First-principles data

formula, symmetry, case, theory, result
TiSi, #62, "bound B–vacancy pair, with the vacancy on the Ti site,, B coordinated by 3 Si and 6 Ti, host Si displaced from the lattice sites", r2SCAN meta-GGA, d_min(B-Si) 2.01 Å; d_min(B-Ti) 2.44 Å; distance from B to the nearest ideal Si lattice site (vacant) 0.39 Å; d(B–nearest vacant Ti site) 3.0 Å
TiSi2, #70, "bound B–vacancy pair, with the vacancy on the Ti site,, B adjacent to 4 Si and 2 Ti", r2SCAN meta-GGA, d_min(B-Si) 1.99 Å; d_min(B-Ti) 2.48 Å; B distance to the closest unrelaxed Si site (occupied sites only) 1.67 Å; d(B–nearest vacant Ti site) 2.6 Å